Simulation summary

r2SCAN run on tetragonal PtCuAg2 intermetallic (P4mm) finished: Bader partial charge averaged over Pt sites = -0.39 e, Bader partial charge averaged over Cu sites = 0.28 e, Bader partial charge averaged over Ag sites = 0.06 e